RPBE run on Rh self-diffusion in bulk Rh (remark: the same calculation in r2SCAN missed its lab check) finished: formation energy of the Rh vacancy = 1.70 eV, formation energy of the Rh self-interstitial = 5.99 eV